Crystal, Space group, Case, Theory, Remark, Result
Mg₂Zr₂Zn, -, "(001)-oriented film, approximately 10 Å thick, indexed in the unit cell of the ordered structure", DFT (PBEsol), -, cell parameter a 3.128 Å; mean nearest-neighbour distance 2.947 Å; z_max − z_min of the atomic positions 7.906 Å
hexagonal CoPdNi₂(112̄0) surface, P6̄m2, film 6.4 angstroms in thickness, HSE06 hybrid DFT, "doubtful: the run may have ended in a false, metastable or unconverged electronic or spin state", net spin moment 1.01 Bohr magnetons per atom
Li6Sn2SiF18, P3, -, r2SCAN meta-GGA, -, alloy formation enthalpy from the P321 parent compounds Li₂SnF₆ and Li₂SiF₆ 6.013 meV atom⁻¹
rhombohedral BeHgS₂(112̄0) surface, R3m, film 5.6 angstroms in thickness, HSE06 hybrid DFT, -, mean nearest-neighbour distance 2.147 Å; film thickness t from the outermost nuclear positions 4.381 Å; shortest interatomic contact 2.021 Å
monoclinic ordered BeZn₂Se₀.₅Te₂.₅, Cm, "Li_Zn (site 4 of 4), 1/12 substitution", r2SCAN meta-GGA, -, cell parameter a 15.60 Å; unit-cell parameter b 4.102 Å; c-axis length 9.951 Å; average distance from the dopant site to its 4 nearest neighbors 2.613 Å; relative change in volume per atom -0.443 %
trigonal MgZn₂N₂(101̄1) surface, P3̄m1, film 10.2 angstroms in thickness, r2SCAN+D3(BJ), -, electron affinity 3.17 eV
monoclinic Nb₂MoCrN₄, C2/m, "neutral Nᵢ, 32-atom simulation cell", r2SCAN meta-GGA, -, largest atomic shift in the host crystal 0.458 Å
tetragonal TiCrAl₆, P4/mmm, -, SCAN, -, density of states within about 0.4 eV of the Fermi energy 0.358 states/eV per atom; spin polarization ratio near the Fermi energy -27.61 %; largest atomic spin magnetic moment 2.932 Bohr magnetons
tetragonal NbRh, P4/mmm, "Hf_Nb, 1/16 substitution", HSE06 hybrid DFT, doubtful, ΔE_sub -0.77 eV
hexagonal Zr₂V₃Ir(101̄0) surface, P6₃/mmc, film 4.4 angstroms in thickness, HSE06 hybrid DFT, doubtful: it includes the strain energy of another functional's geometry, E_surf 2.34 J m⁻²
tetragonal Y₅RuAg₄(110) surface, P4/mmm, film 9.9 angstroms in thickness, HSE12s, -, vacuum work function 3.34 eV
monoclinic ordered Al₁.₅Ga₀.₅GeO₅, Cm, -, TM, doubtful: it includes the strain energy of another functional's geometry, alloy formation enthalpy from the Cmcm parent compounds Ga₂GeO₅ and Al₂GeO₅ 5.879 meV atom⁻¹
orthorhombic BaRu₂Ge₂(100) surface, Fddd, film 7.9 angstroms in thickness, r2SCAN meta-GGA, -, E_surf 1.39 J m⁻²
orthorhombic ordered Pb₄MgTe₂.₅S₀.₅Se₂, Amm2, -, DFT (PBEsol), doubtful: the gap is so narrow that the bands may be inverted, CBM effective mass 0.28 m_e
tetragonal Rh₃Ni(100) surface, I4/mmm, film 5.6 angstroms in thickness, DFT (PBEsol), -, mean nearest-neighbour distance 2.560 Å; film thickness t from the outermost nuclear positions 3.604 Å; shortest interatomic contact 2.529 Å
cubic mercury(II) telluride, F4̄3m, "As_Te, As doping level: 6.25%", r2SCAN+D4, -, calculated electronic gap between occupied and empty levels 0.000 eV
monoclinic ordered Cd₀.₈₇₅Zn₀.₁₂₅Se₀.₆₂₅Te₀.₃₇₅, Pm, "P_Se (site 2 of 5), 1/10 substitution", DFT-LDA, doubtful: it includes the strain energy of another functional's geometry, ΔE_sub 1.74 eV
tetragonal CsNaSe, P4/nmm, "Hg_Na, 1/8 substitution", MS-B86bl, doubtful: it includes the strain energy of another functional's geometry, ΔE_sub 1.93 eV
Fr2NaFeCl6, Fm-3m, "(110) surface, 11.0 Å film", r2SCAN meta-GGA, -, largest atomic spin magnetic moment 4.068 Bohr magnetons
monoclinic Hf₃TiCrN₄, Cm, -, HSE03, doubtful: it includes the strain energy of another functional's geometry, alloy formation enthalpy from the I4/m parent compounds Ti₄CrN₄ and Hf₄CrN₄ 16.32 meV atom⁻¹
hexagonal TaPd₃(101̄0) surface, P6₃/mmc, film 14.2 angstroms in thickness, HSE06 hybrid DFT, -, calculated bandgap energy 0.00 eV
tetragonal Fe₇Co, I4/mmm, -, DFT (PBEsol), without LO-TO splitting, top zone-centre optical mode 310 cm⁻¹
orthorhombic Co₂Pd₆Ni(100) surface, Fmmm, film 7.6 angstroms in thickness, DFT-LDA, -, vacuum work function 5.18 eV
magnesium tin nitride, -, "(100)-oriented film, ~9 Å slab cut parallel to {10-10} of the hexagonal parent structure, with Pb occupying the outermost Sn sites", r2SCAN meta-GGA, doubtful: the gap is so narrow that the bands may be crossed or inverted, calculated E_g^dir 0.221 eV